Computed values

An O atom (bonded to 2 In and 2 Zn; 2.38 Å from the defect) at an O vacancy holding two H (charge +2; as one H on metal and a hydroxyl; the missing O was bonded to 1 Ga and 3 Zn; nearest metals Ga at 1.6 Å, Zn at 2.1 Å, Zn at 2.1 Å, Zn at 2.6 Å and In at 3.4 Å) in amorphous In-Ga-Zn oxide (In:Ga:Zn = 1:3:6) was studied in r²SCAN (remark: such values missed their lab check; a learned potential made the glass), where its quadrupole coupling C_Q of ¹⁷O equals 1.79 MHz and its field-gradient asymmetry η equals 0.57.

Within LAK on r2SCAN geometries, an O atom (bonded to 3 In at 2.06 to 2.10 Å) in amorphous In-Ga-Zn oxide (In:Ga:Zn = 4:1:1) (defect-free, quenched sample 6) (remark: such values missed their lab check; a learned potential made the glass) is found to have a quadrupole coupling C_Q of ¹⁷O of 4.45 MHz.

Al(CH₃)₂Cl* → Al(CH₃)₂* + Cl* on the Al-terminated RuAl(100) surface with 2.5 acac/nm² preadsorbed (1.61 nm² cell, acac: acetylacetonate) was studied in optB88-vdW//rev-vdW-DF2 (remark: the same calculation in rev-vdW-DF2 missed its lab check on clean surfaces' barriers; the saddle has no imaginary mode on a rigid slab; it binds differently on the clean surface; the clean surface's cell may differ in width), where its energy of the transition state less that on the clean surface, both relative to the gas equals 0.38 eV.

Within rev-vdW-DF2, an ordered monolayer of the phosphonic acid C11H23O3P (R-PO(OH)2 → RPO3H* + ½ H2, R = undec-10-enyl) on bare Ag(111) substrate (2-molecule cell, 3.97 molecules/nm²) (remark: this kind of calculation missed its lab check) is found to have a monolayer thickness (from the uncoated surface's top atom to the molecules', not counting H) of 13.1 Å.

The reaction NH3 → NH2* + H* (dissociative adsorption) on hexagonal BN monolayer (cell area 1.35 nm²) was studied in r2SCAN+rVV10 (remark: charges from the smooth valence density), where its Bader charge of the reacting B atom at the transition state equals 2.28 e and its Bader charge of the reacting H atom at the transition state equals 0.51 e.

Within HSE06, Ag on In's site in zinc-blende InP [F-43m] (net spin 2 μB at charge 0 and 1 μB at charge -1) is found to have a transition level above valence band (0/-1) of 0.34 eV and a transition level below conduction band (0/-1) of 1.01 eV.

An O atom (bonded to 3 Ga; 2.17 Å from the defect) at interstitial H (charge -1; as a hydroxyl; nearest metals Zn at 2.6 Å, Zn at 2.7 Å, Ga at 2.7 Å, In at 2.8 Å and Ga at 2.9 Å) in amorphous In-Ga-Zn oxide (In:Ga:Zn = 1:3:2) was studied in LAK on r2SCAN geometries (remark: such values missed their lab check; a learned potential made the glass; metals trap two of the electrons, and in HSE06 such forms are almost never as stable as charge +1), where its quadrupole coupling C_Q of ¹⁷O equals 5.52 MHz.

Within HSE06 on r2SCAN+rVV10 geometries, zinc blende GaN co-doped with 25% Be and 25% Hf on the cation sites (zero external stress, random alloy modelled by one Ga₂₄Be₁₂Hf₁₂N₄₈ SQS) (remark: not checked against measurements) is found to have an energy relative to the wurtzite phase of 85.5 meV per formula unit.

An O atom (of a hydroxyl; neighbours Ga at 2.05 Å (which has 6 O), In at 2.15 Å (6 O); H at 0.973 Å; 0.97 Å from the defect) at interstitial H (charge +1; as a hydroxyl; nearest metals Ga at 2.2 Å, In at 2.6 Å, In at 3.0 Å, Ga at 3.1 Å and In at 3.2 Å) in amorphous ternary oxide containing indium and gallium in a mole ratio of 3 to 1 was studied in HSE06 ΔSCF on r2SCAN geometries (remark: a learned potential made the glass; without the cell's charged background, about 0.2 eV higher per unit of positive charge), where its core-level O 1s binding-energy shift (relative to its element's mean in the defect-free film) equals 1.45 eV.

Within PBEsol ΔSCF on r2SCAN+rVV10 geometries, a C atom (in C6H18HfN3; bonded to 3 H and N; 2.4 Å above the adsorbate-free surface's top heavy atom) of the adsorbed product of the step Hf(NMe2)4 → Hf(NMe2)3* + NMe2* on bare β-Ga2O3(010) (coverage 0.73 per nm²) (remark: its lab check passed, but had no case like this; the surface is metastable, as it has a lower form; the product may have lower forms) is found to have a core-level C 1s binding energy (from the vacuum level of the adsorbate-free surface, calibrated to one measured line) of 291.16 eV.

Within rev-vdW-DF2, the reaction PtI* → Pt* + I* on Pt(111) (remark: this method puts whole depositions too far uphill) is found to have a reaction energy (each species adsorbed separately) of 0.11 eV.

zinc blende GaN co-doped with 4.17% Sr and 4.17% Si on the cation sites (zero external stress, random alloy modelled by one Ga₄₄Sr₂Si₂N₄₈ SQS) was studied in r2SCAN+rVV10 (remark: not checked against measurements), where its lattice constant a equals 4.517 Å.

SiCl4 adsorbed on Ru/Si-terminated CsCl-type RuSi(110) precovered with 2.1 tmm per nm² (0.97 nm² cell, tmm: trimethylenemethane) was studied in RPBE//rev-vdW-DF2 (remark: the same calculation in rev-vdW-DF2 missed its lab check on clean surfaces), where its adsorption energy (negative if bound) equals 0.24 eV and its change in adsorption energy from the clean surface (positive if weaker) equals -0.16 eV.

An ordered monolayer of the alkyne C6H10 (Si-H* + R-C≡CH → Si-CH=CHR*, R = butyl) on H-passivated Si(110) surface with one H per top-layer Si (2-molecule cell, 4.79 molecules/nm²) was studied in optB88-vdW on rev-vdW-DF2 geometries (remark: not checked against measurements), where its reaction energy per molecule (from the uncoated surface and the gas, negative if favourable) equals -2.38 eV.

the surface reaction Rh(CH₂CHCH₂)(CO)₂_ads → Rh(CH₂CHCH)(CO)₂_ads + H_ads on single-crystal Rh(111) was studied in harmonic transition-state theory on rev-vdW-DF2 (remark: this method missed its lab check on barriers; a ligand is bound by another atom than usual), where its log10 of the backward rate constant in s⁻¹ (300 °C, per site at unit coverages) equals 5.5.

Substitutional Sb on the S site in Ge₄SeS₃ [P1̄, #2] (ordered alloy phase, 2i site with 3 Ge in the first coordination shell, ⟨d⟩ = 2.44 Å, atoms exchanged with pure-element reservoirs) was studied in r2SCAN+rVV10 with HSE06 band edges (remark: not checked against measurements), where its formation energy with Fermi level in mid gap equals 1.56 eV and its most stable charge with Fermi level in mid gap equals -1 e.

Within HSE06 ΔSCF, an O atom (bonded to 1 H at 0.97 Å, 1 Al at 1.81 Å, 1 Ga at 2.13 Å and 1 Zn at 2.22 Å; bonded to the added H; 0.3 Å into the amorphous InGa3Zn2O8 from the interface) at interstitial H (charge +1; 0.9 Å into the amorphous InGa3Zn2O8 from the interface) in a stack of amorphous Al2O3 on amorphous InGa3Zn2O8 (remark: atoms' shifts narrowly missed their lab check; one small model of the interface) is found to have a core-level O 1s binding-energy shift (relative to the same atom without the defect) of 2.20 eV.

One impact of a neutral 50 eV Ar atom on α-quartz SiO₂(0001) with a geminal silanol coverage of 9.7 nm⁻² after HCl addition at 2.8 nm⁻² (incident along the normal, on a line that passes 1.88 Å from Cl 2.1 Å above the top and 0.48 Å from H 0.6 Å above the top, slab at 0 K, depths below the host's highest atom, negative above it) was studied in r2SCAN molecular dynamics (remark: the total energy wasn't well conserved; one trajectory, not a mean), where its gain in potential energy (at 26.5 fs) equals 9.00 eV, its gain in potential energy (at 29.8 fs) equals 14.89 eV, its gain in potential energy (at 52.6 fs) equals 20.45 eV, its gain in potential energy (at 130.4 fs) equals 29.04 eV, its gain in potential energy (at 243.5 fs) equals 19.48 eV and its gain in potential energy (at 314.6 fs) equals 18.40 eV.

Within binary-encounter-Bethe (BEB) theory on G0W0 levels//ωB97X-D3(BJ), gaseous Mo(C6H6)(CO) (name: (benzene)(carbonyl)molybdenum) (remark: not checked against measurements) is found to have an electron-impact ionization rate coefficient (Maxwellian electrons, kT = 2 eV) of 2.9e-15 m³/s, an electron-impact ionization rate coefficient (Maxwellian electrons, kT = 3 eV) of 1.3e-14 m³/s, an electron-impact ionization rate coefficient (Maxwellian electrons, kT = 5 eV) of 5.7e-14 m³/s and an electron-impact ionization rate coefficient (Maxwellian electrons, kT = 10 eV) of 2.2e-13 m³/s.

Within PBEsol on rescaled r2SCAN geometries, Ar bound to the Os vacancy in OsAl [Pm3̄m, #221] (remark: not checked against measurements; the small cell strains the interstitial, raising its energy) is found to have a log10 of the vacancies per host atom needed to trap half of the Ar (100 °C) of -87.2, a log10 of the vacancies per host atom needed to trap half of the Ar (400 °C) of -48.3 and a log10 of the vacancies per host atom needed to trap half of the Ar (800 °C) of -30.2.

Within HISS + transition-state theory with a kT/h prefactor, near-interface V_O for SiO₂ on the polar c-plane faces of 4H-SiC (3.5 Å into the amorphous SiO2 from interface 1, the Si face, (0001), of 4H-SiC against SiO2, total charge +1, reaction: Si-H-Si → Si-Si + H on a nearby anion) (remark: one path at one site in one model; not checked against measurements) is found to have a log10 of the zero-point-corrected forward rate per second (at 125 °C) of -22.0 and a log10 of the zero-point-corrected forward rate per second (at 400 °C) of -7.5.

Within HSE06 on r2SCAN geometries, an In atom (bonded to 6 O; 3.83 Å from the defect) at an O vacancy holding two H (charge 0; as two H on metals; the missing O was bonded to 3 In; nearest metals In at 2.0 Å, In at 2.1 Å, In at 2.2 Å, In at 3.3 Å and Zn at 3.3 Å) in amorphous ternary oxide containing indium and zinc in a mole ratio of 5 to 1 (remark: such values missed their lab check, which had only other elements; a learned potential made the glass) is found to have a quadrupole coupling C_Q of ¹¹⁵In of -336 MHz.

the product complex formed when Sb(N(CH₃)₂)3 is protonolyzed by HCl in the gas phase to Sb(N(CH₃)₂)2Cl and HN(CH₃)₂ (S = 0) was studied in ωB97X-D3(BJ), where its Sb-N distance (bond that the reaction breaks) equals 2.75 Å, its Sb-N Mayer bond order (bond that the reaction breaks) equals 0.13, its H-Cl distance (bond that the reaction breaks) equals 3.29 Å, its H-Cl Mayer bond order (bond that the reaction breaks) equals 0.00, its Sb-Cl distance (bond that the reaction forms) equals 2.39 Å and its Sb-Cl Mayer bond order (bond that the reaction forms) equals 0.88.

atomic C coadsorbed with a pre-existing Si adlayer (14.5 atoms nm⁻²) on Si-terminated tetragonal WSi₂(112) (supercell area of 1.24 nm²) was studied in rev-vdW-DF2 (remark: the search may have missed a lower arrangement of the layer), where its net Bader charge on the adsorbate equals -2.48 e, its work function change on adsorption equals -0.14 eV and its highest harmonic wavenumber of the adsorbate equals 813 cm-1.